formula  space group  case  expt.  method  result
Pb₅SnS₄Se₂  P-3m1  -1.2% biaxial strain in the (11-20) plane  -  DFT-r2SCAN  lowest zone-centre optic mode frequency (negative when imaginary) -53.17 cm-1
PbSnSSe  R3m  +0.8% uniaxial strain along [1-100]  -  DFT-PBEsol  lowest zone-centre optic mode frequency (negative when imaginary) 33.18 cm-1
Sc₂SnSb  R-3m  on the lattice of Sc2SnAs  -  HISS  lowest zone-centre optic mode frequency (negative when imaginary) 124.6 cm-1
BaCaAlAu₂  I-4m2  -  -  PET-OMAD-S (machine-learned potential)  lowest zone-centre optic mode frequency (negative when imaginary) 42.79 cm-1
Cu₃Ga  Fm-3m  -  -  DFT-r2SCAN  lowest zone-centre optic mode frequency (negative when imaginary) 156.6 cm-1
Cd₂MgHg₂ZnS₆  Cm  -1% biaxial strain in the (001) plane  -  DFT-PBEsol  lowest zone-centre optic mode frequency (negative when imaginary) 23.87 cm-1
Mg₂Hg₂Se₃Te  P3m1  -1% biaxial strain in the (0001) plane  -  DFT-PBEsol  lowest zone-centre optic mode frequency (negative when imaginary) 19.48 cm-1
Na₂TaBiO₆  R3  -  -  DFT-PBEsol  lowest zone-centre optic mode frequency (negative when imaginary) 39.81 cm-1; orientationally averaged electronic relative permittivity εr,∞ 5.954; long-wavelength refractive index n∞ averaged over polarisation directions 2.440; signed birefringence (nε − nω) 0.046
CaZn₂PI₃  Pm  -  -  DFT-PBEsol  lowest zone-centre optic mode frequency (negative when imaginary) 26.22 cm-1; orientationally averaged electronic relative permittivity εr,∞ 5.190; long-wavelength refractive index n∞ averaged over polarisation directions 2.278
Ir₃ZnGa₂  P4/mmm  -  -  MACE-MPA-0 (machine-learned potential)  lowest zone-centre optic mode frequency (negative when imaginary) 71.48 cm-1
AgAuI₂  C2/m  -  -  DFT-PBEsol  lowest zone-centre optic mode frequency (negative when imaginary) -33.96 cm-1; orientationally averaged electronic relative permittivity εr,∞ 6.607; long-wavelength refractive index n∞ averaged over polarisation directions 2.570
cotunnite-type ZrO₂  Pnma  -  ZrO2 (phase not stated): electronic permittivity 4.8 (from refractive index squared), refractive index 2.1 (at 633 nm)  DFT-PBEsol  lowest zone-centre optic mode frequency (negative when imaginary) 113.4 cm-1; orientationally averaged electronic relative permittivity εr,∞ 6.274; long-wavelength refractive index n∞ averaged over polarisation directions 2.505
Cd₂Ag₃  Immm  -  -  DFT-PBEsol  lowest zone-centre optic mode frequency (negative when imaginary) 56.39 cm-1
MgAl2Se4  Fd-3m  -  -  DFT-HSE06  lowest zone-centre optic mode frequency (negative when imaginary) 91.16 cm-1
HgO₂  Pa-3  at 5 GPa  -  DFT-HSE06  lowest zone-centre optic mode frequency (negative when imaginary) 45.49 cm-1
LuP₂O₄Cl  P4/mmm  -  -  MACE-MPA-0 (machine-learned potential)  lowest zone-centre optic mode frequency (negative when imaginary) -445.3 cm-1
FeCo₄Al₃  P4/mmm  -  -  DFT-PBEsol  lowest zone-centre optic mode frequency (negative when imaginary) 125.8 cm-1
ReNCl₄  I4  at 2 GPa  -  r2SCAN+rVV10  lowest zone-centre optic mode frequency (negative when imaginary) 125.2 cm-1
Nb3Mo4  R3m  -  -  MACE-MPA-0 (machine-learned potential)  lowest zone-centre optic mode frequency (negative when imaginary) 161.5 cm-1
SrAu₂  Fd-3m  -  -  DFT (LDA)  lowest zone-centre optic mode frequency (negative when imaginary) 61.48 cm-1
Ru₂IrNi₂Al₅  P4mm  -  -  DFT-PBEsol  lowest zone-centre optic mode frequency (negative when imaginary) 76.13 cm-1; phonon contribution to the basal-plane electrical resistivity at 300 K 10.41 uOhm cm; c-axis ρe-ph at 300 K 22.27 uOhm cm; λe-ph 0.269; electronic mean free path at T = 300 K 11.89 nm
Sr₃BPO₃  P6₃/mmc  -  -  DFT-r2SCAN  lowest zone-centre optic mode frequency (negative when imaginary) 62.78 cm-1; isotropic average of the lattice thermal conductivity tensor at 300 K 3.028 W m⁻¹ K⁻¹; lattice thermal conductivity perpendicular to the c axis at 300 K 3.137 W m⁻¹ K⁻¹; lattice thermal conductivity parallel to c (300 K) 2.810 W m⁻¹ K⁻¹; average lattice thermal conductivity of the isotopically pure crystal at 300 K 3.066 W m⁻¹ K⁻¹
ZrTa₂C  Cmmm  +2% biaxial strain in the (001) plane, other dimensions held  -  PET-OMat-S (machine-learned potential)  lowest zone-centre optic mode frequency (negative when imaginary) 119.4 cm-1
ZrRuNiIn  F-43m  -  -  DFT-PBEsol  lowest zone-centre optic mode frequency (negative when imaginary) 152.3 cm-1